{"formula": "orthorhombic cesium copper cadmium sulfide (CsCuCdS₂)", "sg": "Cmme", "xc": "LDA", "remark": "doubtful", "directional harmonic mean hole mass ⟨1/mh*⟩⁻¹ [m0]": 1.294}